Calculated properties

| compound | symmetry | theory | result |
|---|---|---|---|
| TiTaMo | Cm | r2SCAN | mean Bader basin volume (Ti) 11.1 Å³; mean Bader basin volume (Ta) 18.9 Å³; mean Bader basin volume (Mo) 20.2 Å³ |
| C$_2$H$_{12}$GaN$_2$O$_{11}$P$_3$ | #9 | r2SCAN+rVV10 | mean Bader basin volume (N) 12.3 Å³; mean Bader basin volume (H) 3.4 Å³; mean Bader basin volume (Ga) 6.7 Å³; mean Bader basin volume (C) 7.9 Å³; mean Bader basin volume (P) 2.8 Å³; mean Bader basin volume (O) 16.0 Å³ |
| Ca$_{14}$Si$_{19}$ | #167 | r2SCAN | mean Bader basin volume (Ca) 14.6 Å³; mean Bader basin volume (Si) 28.2 Å³ |
| RhPdAl$_2$ | #123 | r2SCAN | mean Bader basin volume (Rh) 22.4 Å³; mean Bader basin volume (Pd) 21.0 Å³; mean Bader basin volume (Al) 5.8 Å³ |
| MgO | #194 | r2SCAN | mean Bader basin volume (Mg) 4.5 Å³; mean Bader basin volume (O) 14.2 Å³ |
| ScMg$_4$In$_5$ | #123 | r2SCAN | mean Bader basin volume (Sc) 14.1 Å³; mean Bader basin volume (Mg) 8.0 Å³; mean Bader basin volume (In) 35.9 Å³ |
| BaTe | #194 | r2SCAN+rVV10 | mean Bader basin volume (Ba) 31.0 Å³; mean Bader basin volume (Te) 54.8 Å³ |
| NiCu$_3$ | #65 | r2SCAN | mean Bader basin volume (Ni) 11.4 Å³; mean Bader basin volume (Cu) 11.0 Å³ |
| Sc4Co2In5 | P2/m | r2SCAN | mean Bader basin volume (Sc) 12.0 Å³; mean Bader basin volume (Co) 19.2 Å³; mean Bader basin volume (In) 27.6 Å³ |
| AgCuAl2Te4 | I-4 | r2SCAN+rVV10 | mean Bader basin volume (Ag) 24.4 Å³; mean Bader basin volume (Cu) 17.1 Å³; mean Bader basin volume (Al) 8.6 Å³; mean Bader basin volume (Te) 42.5 Å³ |
| La3Y2NbN6 | C2/m | r2SCAN | mean Bader basin volume (La) 19.3 Å³; mean Bader basin volume (Y) 13.2 Å³; mean Bader basin volume (Nb) 11.3 Å³; mean Bader basin volume (N) 14.7 Å³ |
| LaMgReO$_6$ | #149 | r2SCAN | mean Bader basin volume (La) 19.2 Å³; mean Bader basin volume (Mg) 4.5 Å³; mean Bader basin volume (Re) 8.5 Å³; mean Bader basin volume (O) 14.6 Å³ |
| PtSeCl | P42/mmc | r2SCAN | mean Bader basin volume (Pt) 18.0 Å³; mean Bader basin volume (Se) 23.2 Å³; mean Bader basin volume (Cl) 28.9 Å³ |
| Na$_3$FeIn$_2$O$_6$ | #12 | r2SCAN+U | mean Bader basin volume (Na) 7.9 Å³; mean Bader basin volume (Fe) 8.0 Å³; mean Bader basin volume (In) 11.7 Å³; mean Bader basin volume (O) 14.4 Å³ |
| GdFeSb$_3$ | #57 | r2SCAN | mean Bader basin volume (Gd) 18.8 Å³; mean Bader basin volume (Fe) 13.3 Å³; mean Bader basin volume (Sb) 29.4 Å³ |
| Cs$_3$NaTi$_2$Cl$_9$ | #12 | r2SCAN+U+rVV10 | mean Bader basin volume (Cs) 35.4 Å³; mean Bader basin volume (Na) 8.6 Å³; mean Bader basin volume (Ti) 10.6 Å³; mean Bader basin volume (Cl) 30.1 Å³ |